r2SCAN+rVV10 gives MoO2Cl2 adsorbed on a full inhibitor layer of (dimethylamino)dimethyl(octyl)silane (bound by SiMe2(nOct)(NMe2) → SiC12H28N* + ½ H2; 2.6 per nm²), less one molecule per cell, on bare (110) face of molybdenum (supercell area of 1.54 nm²) (remark: not checked against measurements; it binds more strongly between the inhibitors; the adsorbed precursor is ionized, so this holds only at about one per cell) an adsorption energy for molecular (undissociated) adsorption, negative if favorable of -1.17 eV.
r2SCAN+rVV10 predicts that the reaction C4H11O3Si* + H2 → Si(nBu)(OH)3 + H* at a full inhibitor layer of butyltrihydroxysilane (bound by Si(nBu)(OH)3 → SiC4H11O3* + ½ H2; 5.4 per nm²) on bare (110) face of tungsten (supercell area of 1.48 nm²) has a Bader charge on the reacting Si atom in the transition state of 3.21 e.
transition-state theory on rev-vdW-DF2//r2SCAN+rVV10 predicts that the reaction MoCl5 → MoCl4* + Cl* at a full inhibitor layer of FC6H4NH2 (bound by FC6H4NH2 + OH* → C6H5NF* + H2O; 3.6 per nm²), less one molecule per cell, on amorphous Al2O3 with 7.2 OH per nm² (1.11 nm² cell, gas at 10 Pa) (remark: not checked against measurements; an unconfirmed saddle; one patch of a glass that a learned potential made; the slab has a lower form; with estimated vibrations) has a log10(k/s⁻¹) from the adsorbed state at 400 °C of 6.8.
rev-vdW-DF2//r2SCAN+rVV10 gives the reaction O-[C3H7Cl2Si]* + HfCl4 → O-HfCl3* + [C3H7Cl2Si]Cl* at a full inhibitor layer of trichloro(propyl)silane (bound by Si(nPr)Cl3 + H* → SiC3H7Cl2* + HCl; 2.5 per nm²), less one molecule per cell, on amorphous HfO₂ with 6.7×10¹⁴ OH/cm² (supercell area of 1.19 nm²) (remark: not checked against measurements; one patch of a glass that a learned potential made) an adsorbed-product state energy with respect to the isolated reactants of -0.32 eV.
rev-vdW-DF2//r2SCAN+rVV10 gives the reaction MoO2Cl2 → MoO2Cl* + Cl* at a full inhibitor layer of 1,3-diisopropylimidazol-2-ylidene (bound by IiPr → C9H15N2* + ½ H2; 1.7 per nm²) on bare (100) face of TiN (supercell area of 1.78 nm²) (remark: not checked against measurements; from a constrained structure, not a true saddle; its electronic state is in doubt) a transition-state energy referenced to the reactants at infinite separation of -2.62 eV, an activation energy from the adsorbed state of 0.71 eV and an ETS(inhibited) − ETS(uninhibited), each at its best site of 0.63 eV.
transition-state theory on optB88-vdW//r2SCAN+rVV10 predicts that the reaction Ru(EtCp)2 → C14H17Ru* + H* (by C-H scission; Ru(EtCp)2 = bis(ethylcyclopentadienyl)ruthenium) at a full inhibitor layer of octylphosphonic acid (bound by OctPO3H2 → PC8H18O3* + ½ H2; 5.7 per nm²), less one molecule per cell, on bare Ru(0001) (1.57 nm² cell, gas at 10 Pa) (remark: not checked against measurements; from a constrained structure, not a true saddle; the final products' energy is unknown; the reference layer relaxed to a lower form; with estimated vibrations) has a log10 of the net rate per site in s⁻¹ at 150 °C, for this reaction in the absence of competing ones of -33.0, a log10 of the net rate per site in s⁻¹ at 250 °C, for this reaction in the absence of competing ones of -27.0 and a log10 of the net rate per site in s⁻¹ at 350 °C, for this reaction in the absence of competing ones of -22.9.
transition-state theory on r2SCAN+rVV10 predicts that the reaction [C7H5O2]* + Hf(NMe2)4 → NMe2* + [C7H5O2]Hf(NMe2)3 (Hf(NMe2)4 = tetrakis(dimethylamido)hafnium) at a full inhibitor layer of benzoic acid (bound by PhCOOH + NH2* → C7H5O2* + NH3; 4.3 per nm²), less one molecule per cell, on NH₂/NH-terminated amorphous Si₃N₄ (4.3 NH₂/nm², 4.3 NH/nm²) (supercell area 1.16 nm², p_gas = 10 Pa) (remark: not checked against measurements; from a constrained structure, not a true saddle; its edge-sharing tetrahedra may be unusually reactive; one patch of a glass that a learned potential made; the slab has a lower form; with estimated vibrations) has a log10 A (s⁻¹), reaction from the adsorbed state, 250 °C of 8.6 and a log10(k/s⁻¹) from the adsorbed state at 250 °C of -32.7.
transition-state theory on r2SCAN+rVV10 gives the reaction O-H* + Hf(NMe2)4 → O-Hf(NMe2)3* + HNMe2 (Hf(NMe2)4 = tetrakis(dimethylamido)hafnium) at a full inhibitor layer of aniline (bound by aniline → C6H6N* + H*; 1.4 per nm²) on dehydrated surface of amorphous SiO₂ bearing strained, exposed Si centers and 1.4 free OH groups per square nanometer (supercell area 1.45 nm², p_gas = 10 Pa) (remark: not checked against measurements; from a constrained structure, not a true saddle; one patch of a glass that a learned potential made; the slab has a lower form; with estimated vibrations) a log10 of the net rate per site in s⁻¹ at 150 °C, for this reaction in the absence of competing ones of 4.0, a log10 of the net rate per site in s⁻¹ at 250 °C, for this reaction in the absence of competing ones of 4.0 and a log10 of the net rate per site in s⁻¹ at 350 °C, for this reaction in the absence of competing ones of 3.4.
rev-vdW-DF2//r2SCAN+rVV10 gives dicarbonyl(cyclopentadienyl)cobalt adsorbed on bare (111) face of copper (supercell area of 0.88 nm²) (remark: this method missed its lab check on desorption; a structure isn't fully relaxed) an adsorption energy for molecular (undissociated) adsorption, negative if favorable of -0.91 eV.
rev-vdW-DF2//r2SCAN+rVV10 gives the reaction Ru(dmpd)* + H2 → RuH(dmpd)* + H* (with that H on an atom that held the fragment) on amorphous WO3 with 4.1 OH per nm² (a model of tungsten's native oxide), carrying the product of O-H* + Ru(dmpd)2 → O-Ru(dmpd)* + Hdmpd (supercell area of 1.46 nm²) (remark: not checked against measurements; one patch of a glass that a learned potential made; the path was followed in a higher electronic state; the precursor's own reaction is doubtful) a ΔEr for forming the adsorbed products from the non-interacting reactants, with the surface annealed of 0.56 eV.
r2SCAN+rVV10 predicts that the reaction C4H7O* + H2O → butanal + OH* at a full inhibitor layer of butanal (bound by butanal → C4H7O* + ½ H2; 5.4 per nm²) on bare (111) face of platinum (supercell area of 1.67 nm²) has a Bader charge on the reacting Pt atom in the transition state of 0.02 e, a Bader charge on the reacting C atom in the transition state of 0.94 e, a Bader charge on the reacting O atom in the transition state of -1.04 e and a Bader charge on the reacting H atom in the transition state of 0.16 e.
optB88-vdW//r2SCAN+rVV10 gives the reaction Ru(C6H6)* + H2 → Ru(H2)* + C6H6 (with the co-reactant's H-H bond parted) on hydroxylated monoclinic ZrO2(-111), with 4.5 bridging OH per nm², carrying the product of Ru(C6H6)(chd) → Ru(C6H6)* + chd (supercell area of 1.33 nm²) (remark: not checked against measurements) a ΔE_rxn (separated reactants → separated products) of 1.43 eV.
optB88-vdW//r2SCAN+rVV10 predicts that the reaction MoO2Cl2 → MoO2Cl* + Cl* at a full inhibitor layer of (dimethylamino)trimethylsilane (bound by SiMe3(NMe2) + H* → SiC3H9* + C2H7N; 2.8 per nm²) on hydroxylated wz-ZnO(0001) slab with a bridging OH surface density of 5.6 nm⁻² (supercell area of 1.44 nm²) (remark: not checked against measurements; the polar slab has an unscreened field; the top may be a constrained point on the way into the layer) has a transition-state energy referenced to the reactants at infinite separation of 0.40 eV and an ETS(inhibited) − ETS(uninhibited), each at its best site of 3.53 eV.
rev-vdW-DF2//r2SCAN+rVV10 predicts that the reaction Si-H* + HfCp(NMe2)3 → Si-Hf(NMe2)3* + CpH (HfCp(NMe2)3 = (cyclopentadienyl)tris(dimethylamido)hafnium) on hydrogen-terminated silicon (110) surface with one H atom on each topmost Si (supercell area of 1.25 nm²) (remark: not checked against measurements; the gaseous product is hardly bound there) has an adsorbed-product state energy with respect to the isolated reactants of 1.46 eV.
HSE06-D3(BJ)//r2SCAN+rVV10 predicts that the reaction Ru(C5H5)* + H2 → RuH* + CpH on amorphous TiO₂ (4.1 OH/nm²) after O-H* + RuCp2 → O-Ru(C₅H₅)* + CpH (supercell area of 1.46 nm²) (remark: not checked against measurements; a structure isn't fully relaxed; one patch of a glass that a learned potential made; the reference surface relaxed to a lower form) has a ΔE_rxn (separated reactants → separated products) of 3.18 eV.
rev-vdW-DF2//r2SCAN+rVV10 gives the reaction Ru(C5H5)Et(CO)* + H2 → RuH(C5H5)(CO)* + C2H6 on AlN(0001), with NH2 on three in four of the top Al atoms and NH3 on the rest, carrying the product of RuCpEt(CO)2 → Ru(C5H5)Et(CO)* + CO (supercell area of 1.00 nm²) (remark: not checked against measurements; the polar slab has an unscreened field; the precursor's own reaction is doubtful) a ΔE_rxn (separated reactants → separated products) of -0.89 eV.